Simulation summary

HSE06//r2SCAN+rVV10 gives H-passivated 4H-SiC(0001̄), one H per surface C, after H→Cl exchange of 9.2 atoms per nm² (0.98 nm² slab cell) (remark: a rebuilt layer, which a real surface needn't reach; on the hexagonally stacked one of this polytype's two terraces; r2SCAN+rVV10 missed its lab check on level shifts) a change in vacuum level on surface modification, aligned to the potential in the slab interior of 2.77 eV.